Crystal & Symmetry & System & Functional & Remark & Result \\
\hline
Ni3Pd8Pt & P1 & uniaxial strain ∥ [100]: -0.8% & r²SCAN & - & electronic density of states near the Fermi level (within about 0.4 eV) 0.960 states/eV per atom; degree of spin polarisation around E_F -44.29 %; maximum atom-resolved spin moment 1.202 μB; E(ε) − E(0) 0.414 meV/atom; applied uniaxial stress (σ > 0 for tension) -1.158 GPa \\
C3MoTaTi & C2 & - & MS-PBEl & - & electronic density of states near the Fermi level (within about 0.4 eV) 0.379 states/eV per atom \\
La2NiSb & Pnma & - & r²SCAN & - & electronic density of states near the Fermi level (within about 0.4 eV) 0.735 states/eV per atom \\
NbNi4Ru2Si10W & C2 & under 3 GPa & GGA-PBEsol & - & electronic density of states near the Fermi level (within about 0.4 eV) 0.286 states/eV per atom \\
Co2Cr2Nb3V & Pmm2 & - & HSE12s & - & electronic density of states near the Fermi level (within about 0.4 eV) 0.484 states/eV per atom \\
Sc3PtGaAl2SnGe & Ima2 & - & HSE & - & electronic density of states near the Fermi level (within about 0.4 eV) 0.342 states/eV per atom \\
Co2Ag2CuIr & C2/m & - & HSE & - & electronic density of states near the Fermi level (within about 0.4 eV) 0.298 states/eV per atom; degree of spin polarisation around E_F -21.74 %; maximum atom-resolved spin moment 2.308 μB \\
AuIn4Pd7 & P-6m2 & - & AM05 & - & electronic density of states near the Fermi level (within about 0.4 eV) 0.366 states/eV per atom \\
HfTi3N2 & Imma & on the lattice of Ti3VN2 & GGA-PBEsol & - & electronic density of states near the Fermi level (within about 0.4 eV) 0.462 states/eV per atom \\
Mg2NbO3 & C2/m & - & TASK & doubtful: a missing or small moment may come from starting with too little spin, or none & electronic density of states near the Fermi level (within about 0.4 eV) 0.309 states/eV per atom \\
C5CrSi2Ta2 & P3m1 & - & r²SCAN & - & electronic density of states near the Fermi level (within about 0.4 eV) 0.228 states/eV per atom; degree of spin polarisation around E_F 22.35 %; maximum atom-resolved spin moment 2.206 μB \\
AlCr4Fe2Ga & Pmmn & under biaxial strain of -1% in the (010) plane & LDA & - & electronic density of states near the Fermi level (within about 0.4 eV) 0.834 states/eV per atom \\
Al8CoNi4Ti & P2/m & - & GGA-PBEsol & - & electronic density of states near the Fermi level (within about 0.4 eV) 0.507 states/eV per atom; degree of spin polarisation around E_F 4.58 %; maximum atom-resolved spin moment 0.375 μB \\
S8Sn2TiV & P2/m & under biaxial strain of +1% in the (001) plane & r²SCAN+D3(BJ) & - & electronic density of states near the Fermi level (within about 0.4 eV) 0.273 states/eV per atom; degree of spin polarisation around E_F 59.29 %; maximum atom-resolved spin moment 1.136 μB; E(ε) − E(0) 1.010 meV/atom; ⟨σ_∥⟩ (tension positive) 0.874 GPa \\
HgFe & P4/mmm & - & GGA-PBEsol & not the ground state & electronic density of states near the Fermi level (within about 0.4 eV) 1.603 states/eV per atom; maximum phonon frequency at Γ (simulation cell) 186.2 cm-1; maximum atom-resolved spin moment 2.679 μB; magnetocrystalline anisotropy energy (positive for an easy axis) 0.044 meV/atom; MAE density (easy axis if positive) 0.442 MJ/m³; μ_orb of the most magnetic element 0.124 μB \\
Cu6GeMg & Cmmm & P4/mmm configuration & r²SCAN & - & electronic density of states near the Fermi level (within about 0.4 eV) 0.281 states/eV per atom \\
Ba3EuO10Ti4 & I4/mmm & - & r²SCAN+SOC & - & electronic density of states near the Fermi level (within about 0.4 eV) 0.532 states/eV per atom; maximum atom-resolved spin moment 6.466 μB; highest atom-resolved orbital moment m_L in absolute value 0.211 μB \\
Fe7V6 & R-3m & - & r²SCAN & doubtful & electronic density of states near the Fermi level (within about 0.4 eV) 0.957 states/eV per atom; degree of spin polarisation around E_F 9.98 %; maximum atom-resolved spin moment 2.142 μB \\
AgCu2Ni3 & P-3m1 & using the CoNi3Cu2 cell parameters & MVS & - & electronic density of states near the Fermi level (within about 0.4 eV) 0.937 states/eV per atom; degree of spin polarisation around E_F -68.41 %; maximum atom-resolved spin moment 0.515 μB \\
CuNb16Pt & Cmmm & - & r²SCAN & - & electronic density of states near the Fermi level (within about 0.4 eV) 0.941 states/eV per atom \\
GeNi3S4 & Pc & - & r²SCAN-L & - & electronic density of states near the Fermi level (within about 0.4 eV) 0.657 states/eV per atom \\
Ni9GeSb2 & P4/mmm & -3% uniaxial strain along [001] & HSE & - & electronic density of states near the Fermi level (within about 0.4 eV) 0.415 states/eV per atom; E(ε) − E(0) 5.552 meV/atom; applied uniaxial stress (σ > 0 for tension) -4.497 GPa \\
AgCo9Cu2 & P-1 & under biaxial strain of -1.5% in the (001) plane & SCAN+rVV10 & - & electronic density of states near the Fermi level (within about 0.4 eV) 0.714 states/eV per atom; degree of spin polarisation around E_F -64.94 %; maximum atom-resolved spin moment 1.923 μB \\
IrSc3Zn2 & I4/mmm & under biaxial strain of +2% in the (001) plane & r²SCAN & - & electronic density of states near the Fermi level (within about 0.4 eV) 0.547 states/eV per atom; E(ε) − E(0) 7.210 meV/atom; ⟨σ_∥⟩ (tension positive) 3.259 GPa \\